Simulation summary

1. PdTe2, (10-10) thin film, thickness ≈ 11 Å, Cl substituted for the outermost Te: DFT-PBE vacuum work function 5.9 eV
2. Cd2Hg2SeTe3 (space group R3m), (11-20) slab, 6.9 Å thick layer: DFT-PBE surface energy 0.2 J m⁻²
3. hcp Ru, (10-10) slab, 11.6 Å thick layer: DFT-PBEsol vacuum work function 4.9 eV; vs measured: work function = 4.6 eV (single crystal, (10-10) face, recommended from several methods)
4. Y2PtZn (space group P4/mmm), neutral interstitial yttrium (Y(i)), 32-site supercell, all Δμ = 0 relative to the elemental phases: DFT-r2SCAN (remark: doubtful: it includes the strain energy of another functional's geometry) formation enthalpy 3.1 eV
5. ordered W0.25Mo0.75S2 (space group Pmm2), scandium on the molybdenum site (Sc(Mo)) (site 2 of 3), site fraction 1/6: MACE-MPA-0+D3(BJ) (machine-learned potential) substitutional energy -0.2 eV
6. FePTe3, neutral phosphorus antisite on the tellurium site (P(Te)) in a sheet, 30-atom supercell: DFT-PBEsol calculated energy of the lowest unoccupied state relative to the highest occupied state 0.000 eV
7. InTe, sheet: DFT-PBE ionization potential (IP) 5.4 eV
8. W2GeSi3 (space group Amm2), (010) surface, 6.9 Å film: rSCAN vacuum work function 4.4 eV
9. TaWMo (space group I4mm), neutral molybdenum antisite on the tungsten site (Mo(W)), 27-atom supercell: DFT-PBEsol density of states within about 0.4 eV of the Fermi energy 0.433 states/eV per atom
10. InAlO3 (space group R3c), lead on the indium site (Pb(In)), site fraction 1/8: LAK net magnetic moment of the simulation cell (spin only) 1 Bohr magnetons, maximum atom-resolved spin moment 0.263 Bohr magnetons
11. ordered InTe0.5Se0.5 (space group P6_3mc), cadmium on the indium site (Cd(In)) (next to 1 In and 3 Se), site fraction 1/16: HSEsol (remark: doubtful) net magnetic moment of the simulation cell (spin only) 0.500 Bohr magnetons, maximum atom-resolved spin moment 0.066 Bohr magnetons
12. β-Si3N4 (space group P6_3/m), (0001) slab, 5.8 Å thick layer: DFT-PBE electron affinity 3.8 eV; vs measured: Si3N4 (amorphous): electron affinity = 2.1 eV